ωB97M-V//ωB97X-D3(BJ) gives the gas-phase dissociative ionization e⁻ + TeMe(NEt2) → TeMe + NEt2⁺ (rearranged) + 2 e⁻ (remark: not checked against measurements) a 0 K thermochemical threshold energy of 6.72 eV.
B2GP-PLYP-D3(BJ)//ωB97X-D3(BJ) predicts that the gas-phase dissociative electron attachment e⁻ + BMe2(CH2Ph) → BMe(CH2Ph) + CH3⁻ (remark: not checked against measurements) has a 0 K thermochemical threshold energy of 4.40 eV.